Simulation summary

(10$\bar{1}$2) hexagonal Cr$_{2}$GeB surface [P6$_{3}$/mmc, no. 194] by DFT-r2SCAN → E$_{vac}$ − E$_{F}$ 4.32 eV
(10$\bar{1}$2) hexagonal Nb$_{3}$Mn$_{3}$ZnSi$_{2}$ surface [P$\bar{6}$2c, no. 190] by DFT-r2SCAN → E$_{vac}$ − E$_{F}$ 3.64 eV